DFT results

crystal & symmetry & case & method & result \\
\hline
Ba8Bi8AuCl39 & P2 & - & HSEsol & energy of formation -1.7 eV per atom \\
Os$_3$ReSc$_2$TaZr & Pmm2, orthorhombic & (011) slab & DFT (r2SCAN) & surface energy 2.8 J/m² \\
Sc2V5O8 & Immm & - & hybrid DFT (HSE06) & volume 11 Å³ per atom \\
Y3BiO6 & R-3 & - & r2SCAN+rVV10 & calculated band gap 3.1 eV \\
MoAl3 & Immm & - & DFT (r2SCAN) & energy of formation -0.3 eV per atom \\
Bi$_3$LaO$_8$Te & Cm, monoclinic & - & hybrid DFT (HSE06) & calculated band gap 2.5 eV \\
K$_2$PdTe$_2$ & Immm, orthorhombic & H interstitial (H$_\text{i}$) & the study of a defect in HSE06 (with r2SCAN+rVV10's lattice and size correction) & defect's donor level by HSE06, below the conduction-band bottom 0.46 eV; defect's acceptor level by HSE06, above the valence-band top 0.53 eV; defect's deepest level by HSE06, from the nearer band edge 0.45 eV; formation energy of interstitial H⁺ at the valence-band top, from H2 gas, by HSE06 1.39 eV \\
N$_4$YZr$_4$ & I4/m, tetragonal & - & DFT (r2SCAN) & volume 14 Å³ per atom \\
CaIr2B2 & Fddd & - & r2SCAN+rVV10 & energy of formation -0.8 eV per atom \\
irarsite (AsIrS) & P2$_1$3, cubic & - & hybrid DFT (HSE06) & calculated band gap 2.4 eV \\
Bi$_3$O$_6$Y & P2$_1$/c, monoclinic & - & r2SCAN+U & net moment 0.0 μB per atom \\
Ag$_2$HgS$_3$SeSn & Cm, monoclinic & - & r2SCAN+rVV10 & energy of the cheapest swap of two unlike atoms 0.13 eV \\